Compound; System; Functional; Remark; ¹⁷O quadrupolar coupling constant C_Q [MHz]
amorphous InGaZnO4; O atom (bonded to 1 In and 2 Ga at 1.82 to 2.09 Å), quenched sample no. 2, free of defects; LAK on r2SCAN geometries; "such values missed their lab check; a learned potential made the glass"; 4.55